First-principles data

C4Hf3Nb in #47 by PBEsol => energy of formation -0.93 eV/atom
Al2B3N5 in #119, at 2 GPa by PBEsol => volume 7.5 Å³/atom
Cd2GaNaS3Se in #8 by PBEsol => longitudinal speed of sound in a polycrystal 4.005 km/s, transverse speed of sound in a polycrystal 1.861 km/s, elastic Debye temperature 214.6 K
FeRuSi8 in Cmmm by SevenNet-0 (machine-learned potential) (remark: without LO-TO splitting) => top optical phonon 403 cm-1
CsSrH2F in P4/mmm, at 0.5 GPa by PBEsol => calculated smallest direct gap 2.418 eV
Cu4InLu in #216 by HSE06 => volume 15.5 Å³/atom
AcNaSeSr2Te3 in #6 by MACE-MPA-0 (machine-learned potential) => shear modulus (Hill average) 19.79 GPa, Young's modulus (Hill average) 49.35 GPa, highest zone-centre vibration of the computed cell 155.3 cm⁻¹, energy of mixing from NaSr2AcTe4 and NaSr2AcSe4 in the P2/m structure 3.535 meV/atom, Poisson's ratio (Hill average) 0.247, longitudinal speed of sound in a polycrystal 3.379 km/s
BaNNbO2 in #99 by PBEsol => energy of formation -2.35 eV/atom
BiO6Pb2Y in #12 by r²SCAN => density 8.837 g/cm³, mean distance to the nearest neighbour 2.205 Å, lattice constant a 10.24 Å, lattice constant b 5.973 Å, lattice constant c 6.081 Å, β of the conventional cell 125.2 °
HfIrGe in P-6m2 by vdW-DF-cx => lowest optical phonon at the zone centre (negative if imaginary) 99.64 cm⁻¹
InGaAl2Sb2As2 in Cm by LDA (remark: doubtful: it includes the strain energy of another functional's geometry) => energy of formation -0.21 eV/atom
As6Mg4TaV in #8 by revM11 => calculated smallest direct gap 5.484 eV
ErAuCu4 in F-43m, -2.4% biaxial strain in the (001) plane by PBEsol => calculated band gap 0.00 eV
ClCs2HO in #11, on the lattice of Rb2HOCl by PBEsol (remark: without LO-TO splitting) => top optical phonon 3635 cm-1
As4Ga3In2Sb in #160 by PET-MAD-S 1.6 (machine-learned potential) => elastic constant C44 28.21 GPa, Poisson's ratio (Hill average) 0.268, Vickers hardness (empirical estimate) 4.573 GPa, longitudinal speed of sound in a polycrystal 4.189 km/s, transverse speed of sound in a polycrystal 2.359 km/s, elastic Debye temperature 262.9 K
Au2AgZn in P4/mmm by SOGGA => density of states within about 0.2 eV of the Fermi level 0.274 states/eV per atom, shear modulus (Hill average) 28.09 GPa, Young's modulus (Hill average) 79.40 GPa, elastic constant C11 176.4 GPa, elastic constant C12 130.7 GPa, elastic constant C13 149.3 GPa